At the PBEsol level, wurtzite zinc monoselenide (P63mc) ((0001) plane strained biaxially by -0.75%) shows an energy relative to the unstrained cell of 1.196 meV/atom and a mean in-plane stress, positive in tension of -1.023 GPa.